Simulation summary

We ran scalar-relativistic MP2 on a pair of neutral Sr and Bi atoms in vacuum (lowest potential curve found, separated-atom asymptote set to zero) (remark: not checked against measurements; lacks spin-orbit coupling, which matters here) and found that its V(r = 1.1 Å) is 197.7 eV, its V(r = 1.2 Å) is 134.9 eV, its V(r = 1.3 Å) is 93.29 eV, its V(r = 1.4 Å) is 64.98 eV, its V(r = 1.5 Å) is 45.45 eV and its V(r = 1.6 Å) is 31.87 eV.

When O/CoAl(110) adlayer system with atomic O on the mixed Al/Co termination (slab area 0.91 × 10⁻¹⁴ cm² per cell) is calculated with rev-vdW-DF2 (remark: the surface itself rearranges; at best metastable in rev-vdW-DF2; lies above a mixture of thinner and denser layers in rev-vdW-DF2), the eΦ at an adsorbate coverage of 14.3 per nm² is 5.56 eV and the average Bader charge per adsorbate at a coverage of 14.3 nm⁻² is -1.47 e.

We ran r2SCAN+rVV10 on a Cl atom (in Cl4W; bonded to W; one of 2 alike) of reacted WCl6 (split into Cl4W (on Al and Ru) and 2 × Cl (on Al and Ru)) on bare RuAl(110) surface (at a coverage of 1.00/nm²) (remark: other products may be lower) and found that its internuclear distance of the chlorine-tungsten bond is 2.27 angstrom and its height along the surface normal, measured from the adsorbate-free slab's topmost heavy atom is 3.3 angstrom.

When a pair of neutral Rh and Hf atoms in vacuum (lowest potential curve found, separated-atom asymptote set to zero) is calculated with scalar-relativistic ωB97M-V (remark: not checked against measurements), the V(r = 0.8 Å) is 621.5 eV, the V(r = 0.9 Å) is 363.0 eV and the V(r = 1 Å) is 214.7 eV.

We ran GGA-PBEsol on Pt on Si's site in zinc-blende GeSi [F-43m] (ordered model, neutral) (remark: rough, as its electronic state depends on the k-points) and found that its shortest Pt–Ge distance around Pt (×4) is 2.40 angstrom.

We ran ωB97M-V/SMD//B3LYP-D4 on the aqueous cleavage of the Si-O bond of SiH(SiH3)2-OH (a cluster model of silicon) by F⁻ (plus 3 explicit H2O, etchant conc. 1 M, proceeding associatively) (remark: this method missed its lab check) and found that its electronic energy of the entrance-channel complex relative to the separated-reactant asymptote is -45.5 kJ/mol, its TS1 electronic energy relative to the free reactants (Si-F bond forms) is -27.7 kJ/mol, its adduct-intermediate electronic energy measured from the reactants at infinite separation is -37.9 kJ/mol, its relative electronic energy of TS2 (Si–O scission with 2 H transfers, separated reactants = 0) is 25.0 kJ/mol and its ΔEel(separated reactants → product complex) is -39.8 kJ/mol.

We ran r2SCAN+rVV10 on a gain peak (mostly the Si-H stretch of SiH bonded to three Si; the lower in wavenumber of 2 such) in the infrared difference spectrum (after less before, reacting groups only, field normal to the surface, 20 cm-1 line width) of the step N-H* + MoO2Cl2 → N-MoO2Cl* + HCl on (2×1)-reconstructed Si(100) surface with each dimer capped by one NH2 and one H and all NH2 on the same side of the row (computational cell 1.2 nm² in area) (remark: the product may have lower forms) and found that its harm. freq. is 2153 cm⁻¹.

We ran optB88-vdW//rev-vdW-DF2 on the reaction Ru(PhEt)(chd)* → Ru(chd)* + PhEt* on Ru(10-11) (PhEt: ethylbenzene, chd: 1,3-cyclohexadiene) (remark: the same calculation in rev-vdW-DF2 missed its lab check; the path may rise further; only an estimate, as no saddle converged) and found that its activation energy from the adsorbed reactant is 0.80 eV and its ETS relative to the gas-phase reactant is -1.31 eV.

When TaNF2 adsorbed on the N-terminated (10-11) surface of ε-TaN is calculated with rev-vdW-DF2, the adsorbate net charge from Bader charge analysis is -0.54 e, the work-function difference between the surface with and without the adsorbate, one adsorbate per 1.12 nm² is 0.51 eV and the harmonic ν_max of the adsorbate is 685 cm⁻¹.

We ran GGA-PBEsol on Rh3Bi2S2 [C2/m] (r2SCAN structure, axes c < b < a) and found that its resistivity-mean free path product ρλ in the constant-λ approximation (from the orientationally averaged conductivity) is 33.4 ×10⁻¹⁶ Ω m².

When Al:HfO2, tetragonal P42/nmc, 6.25% cation-site substitution with 1.56% compensating and 3.12% additional uncompensated O-site vacancies (fully relaxed Hf30Al2O61 supercell, one special quasi-random structure) is calculated with HSE (remark: not checked against measurements; the tetragonal cell is distorted, and is tetragonal only on average), the computed bandgap energy (counting any defect levels) is 2.5 eV.

We ran LAK ΔSCF on r2SCAN geometries on an O atom (neighbours Ga at 1.88 Å (which has 4 O), Ga at 1.95 Å (5 O), Zn at 2.03 Å (4 O), In at 2.14 Å (5 O)) in InGaZnO4 in the amorphous state (quenched sample no. 8, free of defects) (remark: not checked against measurements; a learned potential made the glass) and found that its O 1s core-level shift (CLS) from the mean O binding energy in the pristine film is 1.10 eV.

When an O atom (of a hydroxyl; neighbours Zn at 1.97 Å (which has 5 O), In at 2.10 Å (6 O); H at 1.011 Å; 1.01 Å from the defect) at interstitial H (charge +1; as a hydroxyl; nearest metals Zn at 2.3 Å, In at 2.5 Å, Zn at 2.7 Å, Zn at 2.7 Å and Zn at 2.8 Å) in amorphous oxide of In and Zn in the atomic ratio 1:3 is calculated with LAK ΔSCF on r2SCAN geometries (remark: a learned potential made the glass; includes a lasting rearrangement of the glass; without the cell's charged background, about 0.2 eV higher per unit of positive charge), the O 1s core-level shift (CLS) from the mean O binding energy in the pristine film is 0.91 eV.

We ran HSE on Hg_{Mg} in rock-salt magnesia (charge-state-specific ground-state geometry) (remark: not checked against measurements) and found that its ΔE^f (q = 0, hydrostatic, ΔV/V0 = -1.5%) is 193 meV, its ΔE^f (q = 0, hydrostatic, ΔV/V0 = +1.5%) is -185 meV, its change in defect formation energy at -2% biaxial strain in the (001) plane, most favorable orientation, charge state 0 is 368 meV, its change in defect formation energy at +2% biaxial strain in the (001) plane, most favorable orientation, charge state 0 is -325 meV, its ΔE_form (-1% strain, uniaxial stress ∥ [110], q = 0, most stable orientation) is 82 meV and its ΔE_form (+1% strain, uniaxial stress ∥ [110], q = 0, most stable orientation) is -82 meV.

When the reactant complex of the gas-phase ligand exchange ScCl3 + SiH2I2 → ScCl2I + SiH2ClI (singlet) is calculated with ωB97X-D3(BJ), the entropy change from the isolated reactants at 298 K and 1 bar is -154.5 J/(mol K) and the Hirshfeld fragment charge (first reactant) is -0.32 e.

When the conversion of aqueous [Mn(H2O)6]²⁺ to [Mn(NO3)(H2O)5]⁺ by uptake of NO3⁻ and loss of H2O (ligand, in any protonation state: nitrate) is calculated with LC-ωPBE-D3(BJ)/SMD//B3LYP-D4 with no outer waters (remark: the same calculation in ωB97M-V/SMD missed its lab check; the method's mean absolute error on like measurements is 8.8 log units), the log stability constant (log₁₀ K) at 25 °C is 1.1.

When the etch step (*O)Si(OH)3 + H2O(g) + H2O(g) → *OH + H2O(g) + Si(OH)4(g) (H2O breaking the last Si-O back bond, with a second H2O as the proton's relay; once the site has reacted with 1 H2O) on OH-terminated α-quartz SiO2(0001) (geminal silanols, 9.7 OH/nm²) (simulation box with 1.44 nm² in-plane area) is calculated with rev-vdW-DF2//r2SCAN+rVV10 (remark: not checked against measurements; a better way to the gas may need less), the product desorption energy (total for both gas molecules) is 2.13 eV.

We ran harmonic transition-state theory on optB88-vdW//rev-vdW-DF2 on the cleavage of surface-bound TiBr into adsorbed Ti and Br atoms on the Al-terminated (110) facet of γ-TiAl (remark: the same calculation in rev-vdW-DF2 missed its lab check on barriers) and found that its log₁₀ of the forward rate constant kf (s⁻¹) at 200 °C is 2.8, its log₁₀ of the forward rate constant kf (s⁻¹) at 300 °C is 4.5, its log₁₀ of the forward rate constant kf (s⁻¹) at 400 °C is 5.6 and its log10 of the reverse rate coefficient in s⁻¹ per surface site at 300 °C, for unit coverages of the reacting species is 12.1.

We ran RPBE on r2SCAN+rVV10 geometries on an Mg adatom on substrate-free graphene with a 5/7-ring tilt grain boundary of misorientation 21.8° (remark: the same calculation in r2SCAN+rVV10 missed its lab check) and found that its adsorption energy at the most stable site, relative to the isolated atom (positive = bound) is -0.57 eV, its saddle-point energy for permeation relative to the free atom is 6.42 eV, its energy at the global minimum site vs. adatom on the pristine sheet is 0.52 eV and its energy at the through-sheet saddle point with respect to an adatom on the defect-free sheet is 6.36 eV.

When atomic H coadsorbed with 11.9 preadsorbed F atoms per nm² on Rh(111) (slab area 1.01 × 10⁻¹⁴ cm² per cell) is calculated with optB88-vdW//rev-vdW-DF2 (remark: the same calculation in rev-vdW-DF2 missed its lab check on clean surfaces), the formation energy referenced to gas-phase H2 is 0.24 eV and the change in adsorbate binding energy from the clean surface (positive = weakened, negative = strengthened) is 0.70 eV.

When an O atom (bonded to 2 In, 1 Ga and 1 Zn; 2.60 Å from the defect) at interstitial H (charge -1; as H on metal; nearest metals In at 1.8 Å, Zn at 1.8 Å, Ga at 2.8 Å, In at 2.9 Å and Zn at 3.0 Å) in amorphous In-Ga-Zn-O (In:Ga:Zn = 4:2:3) is calculated with r²SCAN (remark: such values missed their lab check; a learned potential made the glass; usually not the lowest form at this charge), the ¹⁷O C_Q is 2.58 MHz and the quadrupole asymmetry parameter η is 0.75.

We ran HSE on Si on C's site near the interface of SiO2 on the polar faces of 4H-SiC (3.0 Å into the 4H-SiC from interface 2, the C face, (000-1), of 4H-SiC against SiO2, at a site bonded to 4 Si) (remark: one site in one model; one charge is only metastable; this method missed its lab check) and found that its 0/-1 trap level above the valence band edge of 4H-SiC is 3.58 eV, its 0/-1 transition level below the CBM of 4H-SiC is -0.45 eV, its thermodynamic transition level ε(0/-1) relative to the valence band maximum of amorphous SiO2 is 5.98 eV, its trap depth below the conduction band of amorphous SiO2, 0/-1 transition is 1.50 eV, its 0/-2 trap level above the valence band edge of 4H-SiC is 3.30 eV and its 0/-2 transition level below the CBM of 4H-SiC is -0.16 eV.

When an extra Cu atom in OSG (SiCOH) with a CH3:Si ratio of 1:3 (net charge -1, Fermi energy at midgap, cell average over ground-state sites) is calculated with PBEsol on r2SCAN geometries (remark: not checked against measurements; the glass is a bond-switching model), the E_sol vs. bulk Cu is 4.26 eV and the formation energy with μ_Cu set to the energy of an isolated Cu atom is 0.18 eV.

When adsorbed CH3C(N)NC on Ir(111) is calculated with RPBE//rev-vdW-DF2 (remark: the same calculation in rev-vdW-DF2 missed its lab check), the formation energy E_f with respect to gaseous CH4, NH3 and H2 is 5.54 eV.

When the reaction BCl* → B* + Cl* on Ni(111) is calculated with RPBE//rev-vdW-DF2, the activation energy from the adsorbed reactant is 1.53 eV.

We ran rev-vdW-DF2 on O on Se's site beside O on Se's site in the same plane in free-standing monolayer 2H-WSe2 and found that its favoured charge state q for EF in the middle of the gap is 0.00 e.

We ran DD-r2SCAN on Y_{Si} in β-trisilicon tetranitride (charge-state-specific ground-state geometry) (remark: the supercell may bias an open shell's anisotropy; not checked against measurements) and found that its rate of change of the formation energy with equibiaxial tensile strain in (001), charge +1, Fermi level at the top of the valence band is -361 meV/%, its lowest slope of formation energy vs. tensile strain among defect orientations, uniaxial stress along [100], charge +1, Fermi level at the valence band maximum is -285 meV/% and its formation energy change per unit tensile strain under [100] uniaxial stress, highest value over orientations, q = +1, EF at the valence band maximum is 81 meV/%.

We ran HSE06 on r2SCAN geometries on an O atom (bonded to 2 In and 1 Zn at 1.95 to 2.13 Å) in amorphous oxide of In and Zn in the atomic ratio 5:1 (quenched sample no. 2, free of defects) (remark: such values missed their lab check; a learned potential made the glass) and found that its ¹⁷O C_Q is -3.99 MHz.

When W on Ga's site in wurtzite GaN [P63mc] (in its lowest form at each charge) is calculated with r²SCAN (remark: not checked against measurements), the ΔV_rel (q = +2, EF = EV) is 6.5 Å^3, the relaxation volume at charge +2, Fermi level at the bottom of the conduction band is 18.0 Å^3, the rate of change of the formation energy with equibiaxial tensile strain in (001), charge +2, Fermi level at the top of the valence band is -209 meV/%, the lowest slope of formation energy vs. tensile strain among defect orientations, uniaxial stress along [100], charge +2, Fermi level at the valence band maximum is -85 meV/% and the formation energy change per unit tensile strain under [100] uniaxial stress, highest value over orientations, q = +2, EF at the valence band maximum is -64 meV/%.

When the reaction C3H9Si* + H2 → C3H10Si + H* at a full inhibitor layer of (dimethylamino)trimethylsilane (bound by SiMe3(NMe2) + H* → SiC3H9* + C2H7N; 3.4 per nm²) on amorphous TiO2 film surface with an areal OH density of 4.1/nm² (1.46 nm² of surface per supercell) is calculated with rev-vdW-DF2//r2SCAN+rVV10 (remark: r2SCAN+rVV10 missed its lab check on layers' densities and losses; one patch of a glass that a learned potential made), the activation barrier from the adsorbed state is 2.10 eV, the apparent barrier (transition state vs. separated reactants) is 2.01 eV, the final-state energy with products adsorbed, relative to reactants at infinite separation is 0.76 eV, the overall energy change of reaction from isolated reactants to isolated products is 0.98 eV and the product desorption energy is 0.23 eV.

When gaseous MeCpH (MeCpH: 1-methylcyclopentadiene) is calculated with PBE0-D3(BJ), the electric dipole moment is 0.77 D, the E_HOMO is -6.04 eV, the computed frontier orbital energy gap is 5.59 eV, the E_ZPE is 316.7 kJ/mol and the standard molar entropy at 298 K is 313 J/(mol K).

When the reaction Pt(acac)2(g) + 3 SiH2I2(g) → PtSi(s) + 2 CH3C(O)CHCCH2(g) + 2 SiI2(g) + H2(g) + 2 H2O(g) + 2 HI(g) (acac: acetylacetonate) is calculated with ωB97M(2) with measured sublimation enthalpies and rev-vdW-DF2's formation energy of the solid (remark: the same calculation in ωB97M-V missed its lab check), the enthalpy of reaction at 298 K is 4.75 eV.